Computed values

rev-vdW-DF2 run on Mo(CH3NCH2) adsorbed on Mo(111) finished: shortest Mo-Mo bond length at the adsorbate/surface interface = 2.43 Å, nearest-neighbour C_ads–Mo_surf distance = 2.27 Å, nearest-neighbour N_ads–Mo_surf distance = 2.16 Å, longest intra-adsorbate C-H bond length = 1.14 Å, d(Mo–N) in the adsorbate = 2.19 Å, longest intra-adsorbate C-N bond length = 1.48 Å
rev-vdW-DF2 run on Mo(HF)(NH)F on Mo/N-terminated β-Mo2N(001) (remark: some starts fell apart, so it may be short-lived) finished: shortest Mo-Mo bond length at the adsorbate/surface interface = 2.65 Å, nearest-neighbour F_ads–Mo_surf distance = 2.20 Å, nearest-neighbour N_ads–Mo_surf distance = 2.05 Å, longest intra-adsorbate Mo-F bond length = 2.42 Å, d(F–H) in the adsorbate = 0.95 Å, d(Mo–N) in the adsorbate = 1.86 Å
rev-vdW-DF2 run on MoO2Cl2 adsorbed on Si-terminated tetragonal MoSi2(112) precovered with 19.4 Mo per nm², 1.24 nm² cell (remark: the surface itself rearranges; an adsorbed state may be short-lived; it may split as it lands) finished: shortest Mo-Mo bond length at the adsorbate/surface interface = 2.66 Å, nearest-neighbour Cl_ads–Mo_surf distance = 2.37 Å, nearest-neighbour O_ads–Mo_surf distance = 1.97 Å, longest intra-adsorbate Mo-Cl bond length = 2.67 Å, longest intra-adsorbate Mo-O bond length = 2.07 Å